Calculated properties

Q: What does r2SCAN+U give for sodium nickel tin oxide (Na2NiSnO4) (P2/c)?
A: The volume is 11.2 Å³/atom.

Q: What does r²SCAN give for Zr3Ir3SiB2 (P-62m)?
A: The volume is 14.4 Å³/atom.